First-principles data

1. CsCl-type RuSi, In(Si), site fraction 1/16: SOGGA (remark: doubtful: it includes the strain energy of another functional's geometry) ΔE_sub 2.3 eV
2. WSi7C8 [Pm], N substituting for C (site 2 of 8), 1 in 16: MACE-MPA-0 (machine-learned potential) ΔE_sub -1.0 eV
3. Ca2Ni12P7 [P-6], Sr substituting for Ca (15-fold site), 1 in 4: r²SCAN ΔE_sub 0.8 eV
4. LaAg3Al2 [P6/mmm], Si substituting for Al, 1 in 12: PET-OMat-S (machine-learned potential) ΔE_sub 0.4 eV
5. HfO6Pb2Sn [R3], Ga(Pb) (site 1 of 2), site fraction 1/6: PBEsol ΔE_sub 1.2 eV
6. Al4Hf2ZrC6 [R3m], Si substituting for C (site 2 of 6), 1 in 24: PET-MAD-S 1.6 (machine-learned potential) ΔE_sub 3.7 eV
7. N2Sc3Sn2Zr [P3m1], Nb(Zr), site fraction 1/4: BEEF-vdW (remark: doubtful: it includes the strain energy of another functional's geometry) ΔE_sub 1.1 eV
8. Co7Ge6Ti4 [Im-3m], Si(Ge), site fraction 1/12: PBEsol ΔE_sub -0.7 eV
9. AuNb [Cmme], W(Nb), site fraction 1/16: HSE06 ΔE_sub 0.8 eV
10. Ca2MgS3 [P-3m1], Zn(Mg), site fraction 1/4: HSE06 (remark: doubtful: it includes the strain energy of another functional's geometry) ΔE_sub 2.0 eV
11. PdSe2 [Pa-3], Pb(Pd), site fraction 1/8: WC (remark: doubtful) ΔE_sub 0.9 eV
12. TiAl2 [I41/amd], Sb substituting for Ti, 1 in 8: r2SCAN+SOC (remark: doubtful: it includes the strain energy of another functional's geometry) ΔE_sub 3.0 eV